- B2 TiOs [#221], CB electrons: HSE06 + spin-orbit coupling S at carrier concentration 1e+18 cm⁻³ and T = 300 K -1 μV/K, S at carrier concentration 1e+19 cm⁻³ and T = 300 K -1 μV/K, S at carrier concentration 1e+20 cm⁻³ and T = 300 K -1 μV/K, S at carrier concentration 1e+21 cm⁻³ and T = 300 K -1 μV/K
- NbO2I [Pnma], holes: HSE06 + spin-orbit coupling S at carrier concentration 1e+18 cm⁻³ and T = 300 K 590 μV/K, S at carrier concentration 1e+19 cm⁻³ and T = 300 K 393 μV/K, S at carrier concentration 1e+20 cm⁻³ and T = 300 K 206 μV/K, S at carrier concentration 1e+21 cm⁻³ and T = 300 K 63 μV/K
- Ba4SrAu2O8 [#139], CB electrons: r2SCAN + spin-orbit coupling S at carrier concentration 1e+18 cm⁻³ and T = 300 K -481 μV/K, S at carrier concentration 1e+19 cm⁻³ and T = 300 K -286 μV/K, S at carrier concentration 1e+20 cm⁻³ and T = 300 K -117 μV/K, S at carrier concentration 1e+21 cm⁻³ and T = 300 K -37 μV/K
- NaZnZr2F11 [#12], holes: r2SCAN + spin-orbit coupling S at carrier concentration 1e+18 cm⁻³ and T = 300 K 736 μV/K, S at carrier concentration 1e+19 cm⁻³ and T = 300 K 538 μV/K, S at carrier concentration 1e+20 cm⁻³ and T = 300 K 339 μV/K, S at carrier concentration 1e+21 cm⁻³ and T = 300 K 139 μV/K
- thallium indium disulfide-III, CB electrons: HSE06 + spin-orbit coupling S at carrier concentration 1e+18 cm⁻³ and T = 300 K -409 μV/K, S at carrier concentration 1e+19 cm⁻³ and T = 300 K -218 μV/K, S at carrier concentration 1e+20 cm⁻³ and T = 300 K -71 μV/K
- TbCuPb [#186], CB electrons: HSE06 S at carrier concentration 1e+18 cm⁻³ and T = 300 K -11 μV/K, S at carrier concentration 1e+19 cm⁻³ and T = 300 K -11 μV/K, S at carrier concentration 1e+20 cm⁻³ and T = 300 K -11 μV/K, S at carrier concentration 1e+21 cm⁻³ and T = 300 K -11 μV/K
- TiRhBi [F-43m], holes: r2SCAN + spin-orbit coupling (remark: The undoped crystal's own electrons and holes change the coefficient by 10 μV/K or more up to 10¹⁹ per cm³ at 900 K, and the second set's often at heavier doping and lower temperature too. Those values hang on the gap, and on giving electrons and holes the same relaxation time) S at carrier concentration 1e+18 cm⁻³ and T = 300 K 581 μV/K, S at carrier concentration 1e+19 cm⁻³ and T = 300 K 384 μV/K, S at carrier concentration 1e+20 cm⁻³ and T = 300 K 198 μV/K, S at carrier concentration 1e+21 cm⁻³ and T = 300 K 70 μV/K
- chalcopyrite zinc tin phosphide, CB electrons: HSE06 + spin-orbit coupling S at carrier concentration 1e+18 cm⁻³ and T = 300 K -222 μV/K, S at carrier concentration 1e+19 cm⁻³ and T = 300 K -96 μV/K, S at carrier concentration 1e+20 cm⁻³ and T = 300 K -109 μV/K, S at carrier concentration 1e+21 cm⁻³ and T = 300 K -53 μV/K
- Cd2P3I [#15], CB electrons: HSE06 + spin-orbit coupling S at carrier concentration 1e+18 cm⁻³ and T = 300 K -392 μV/K, S at carrier concentration 1e+19 cm⁻³ and T = 300 K -203 μV/K, S at carrier concentration 1e+20 cm⁻³ and T = 300 K -69 μV/K, S at carrier concentration 1e+21 cm⁻³ and T = 300 K -37 μV/K
- ScSe2 [C2/m], electrons: r2SCAN + spin-orbit coupling S at carrier concentration 1e+18 cm⁻³ and T = 300 K -558 μV/K, S at carrier concentration 1e+19 cm⁻³ and T = 300 K -361 μV/K, S at carrier concentration 1e+20 cm⁻³ and T = 300 K -175 μV/K, S at carrier concentration 1e+21 cm⁻³ and T = 300 K -41 μV/K
- Mg6CdZnO8 [#123], CB electrons: HSE06 + spin-orbit coupling S at carrier concentration 1e+18 cm⁻³ and T = 300 K -338 μV/K, S at carrier concentration 1e+19 cm⁻³ and T = 300 K -155 μV/K, S at carrier concentration 1e+20 cm⁻³ and T = 300 K -43 μV/K
- Ge2P2S6 [#7], CB electrons: r2SCAN + spin-orbit coupling S at carrier concentration 1e+18 cm⁻³ and T = 300 K -535 μV/K, S at carrier concentration 1e+19 cm⁻³ and T = 300 K -339 μV/K, S at carrier concentration 1e+20 cm⁻³ and T = 300 K -157 μV/K, S at carrier concentration 1e+21 cm⁻³ and T = 300 K -35 μV/K